Computed values

compound; symmetry; case; method; remark; result
Al2AuZn3; R-3m; -; DFT-HSE06; -; calculated band gap 0.00 eV
Ta2VCo3; R-3m; -; DFT-PBEsol; -; volume 12.7 Å³ per atom
Cs2CaCd2Se4; C2/m; -; BEEF-vdW; -; volume 34.2 Å³ per atom
BeAg2SnTe4; I-4; -; DFT-PBEsol; -; formation energy -0.15 eV per atom
MgZn4HgO6; C2; -; DFT-HSE06; doubtful: the cell and its end members may not have kept one structure; energy of mixing from Mg5HgO6 and Zn5HgO6 in the C2/m structure -0.914 meV/atom
CsRbLiInH6; P3m1; -; DFT-PBEsol; -; static dielectric constant 10.7
LuCoH6; R-3m; +1.5% biaxial strain in the (0001) plane; DD-RSH-CAM; -; calculated smallest direct gap 3.635 eV
Au2InGaO4; P-6m2; -; PET-MAD-S 1.6 (machine-learned potential); -; "elastic constant C44 20.15 GPa; Poisson's ratio (Hill average) 0.378; longitudinal speed of sound in a polycrystal 4.500 km/s; transverse speed of sound in a polycrystal 1.996 km/s; elastic Debye temperature 282.4 K"
ZnIn2SnP4; I-42m; -; PET-OMat-S (machine-learned potential); -; "shear modulus (Hill average) 34.27 GPa; Young's modulus (Hill average) 86.53 GPa; elastic constant C11 89.76 GPa; elastic constant C12 44.98 GPa; elastic constant C13 46.31 GPa; elastic constant C33 91.70 GPa"
Nb4C2SnS; P-6m2; -; DFT-PBEsol; -; "lowest optical phonon at the zone centre (negative if imaginary) 84.71 cm⁻¹; resistivity from phonons at 300 K (in the basal plane) 15.79 μΩ cm; resistivity from phonons at 300 K (along c) 47.76 μΩ cm; electron-phonon coupling constant λ 0.437; electrons' mean free path at 300 K 6.601 nm"
CoPtCu; Imm2; -; OFR2; -; formation energy -0.03 eV per atom
SrCaO2; R-3m; -3% biaxial strain in the (11-20) plane; PET-OMat-S (machine-learned potential); -; "mean lattice thermal conductivity at 300 K 8.402 W/(m K); lattice thermal conductivity across the c axis at 300 K 8.528 W/(m K); lattice thermal conductivity along the c axis at 300 K 8.149 W/(m K); mean lattice thermal conductivity at 300 K with a single isotope of each element 8.459 W/(m K)"
SrAlGaSe4; Ama2; -; DFT-r2SCAN; -; mean electron effective mass 0.44 electron masses
BaLa2Se3; P-3m1; -; DFT-r2SCAN; -; lowest optical phonon at the zone centre (negative if imaginary) 73.02 cm⁻¹
Sr2SeS5; P1; -; DFT-r2SCAN; -; "density 3.350 g/cm³; mean distance to the nearest neighbour 2.368 Å; lattice constant a 5.240 Å; lattice constant b 5.591 Å; lattice constant c 7.050 Å; mean distance from Se to its nearest neighbour 2.228 Å"
V2Ta3; R-3m; -; DFT-HSE06; -; bulk modulus 200 GPa